formula	space group	theory	result
CaGeAs	#11	r2SCAN+rVV10	D$_{calc}$ 3.93 g cm⁻³; energy of cohesion 3.87 eV/atom; D(E$_{F}$) 0.054 per eV per atom
Al$_{3}$IrTa$_{2}$	#63	DFT-r2SCAN	D$_{calc}$ 11.51 g cm⁻³; energy relative to the most stable decomposition products 16 meV per atom; energy of cohesion 6.27 eV/atom; D(E$_{F}$) 0.39 per eV per atom
SrSiP$_{2}$	#122	DFT-HSE06	calculated smallest valence-to-conduction band separation at the same k-point 1.93 eV; calculated band gap with SOC 1.93 eV
Al$_{2}$Ge$_{5}$O$_{13}$	#2	r2SCAN+rVV10	D$_{calc}$ 5.78 g cm⁻³; energy relative to the most stable decomposition products 58 meV per atom; energy of cohesion 5.45 eV/atom
VCuKRbSe$_{4}$	#15	r2SCAN+rVV10	net spin moment 0.00 Bohr magnetons per atom
BSCl	#164	optB86b-vdW	D$_{calc}$ 2.60 g cm⁻³; energy relative to the most stable decomposition products 27 meV per atom
CuHg$_{6}$Zn$_{8}$CmSe$_{8}$S$_{8}$	#8	r2SCAN+rVV10	shear modulus μ 17 GPa; E-modulus 48 GPa
rhombohedral neodymium aluminate	-	r2SCAN, without spin-orbit coupling, averaged at 300 K, over all directions	average effective mass of holes 1.88 mₑ
RbY2Au4	I4/mmm	DFT-r2SCAN	enthalpy of formation -0.71 eV/atom
Al$_{15}$Ga$_{16}$Si$_{2}$As$_{31}$(11$\bar{2}$0)	#160	DFT-r2SCAN	E$_{surf}$ 0.79 J/m2
MgPb$_{2}$TeO$_{6}$	#146	DFT-r2SCAN	net spin moment 0.00 Bohr magnetons per atom
antiperovskite AuCa$_{3}$N	-	DFT-PBEsol	D$_{calc}$ 5.08 g cm⁻³; energy relative to the most stable decomposition products 32 meV per atom; D(E$_{F}$) 0.49 per eV per atom
Ba7LaO8	Fm-3m	r2SCAN+rVV10	cell volume per atom 20.3 Å^3/atom
ReW$_{3}$Hf$_{2}$(21$\bar{3}$1)	#166	DFT-r2SCAN	E$_{surf}$ 3.37 J/m2
KBaHfNbO6	F-43m	DFT-r2SCAN	B$_{0}$ 181 GPa
YHfAg6	P4mm	DFT-r2SCAN	enthalpy of formation -0.07 eV/atom